DFT results

| crystal | symmetry | system | method | result |
|---|---|---|---|---|
| Co3FeSc2 | #194 | - | PBEsol+DMFT | maximum PM-phase persistent d-shell moment 0.903 Bohr magnetons; largest equal-time local magnetic moment of any d shell 1.995 Bohr magnetons; ratio of the quasiparticle effective mass to the band mass 1.719 |
| orthorhombic PdSi | - | point defect In_Si, 1/16 substitution | PBEsol+DMFT | maximum PM-phase persistent d-shell moment 0.016 Bohr magnetons; largest equal-time local magnetic moment of any d shell 0.777 Bohr magnetons |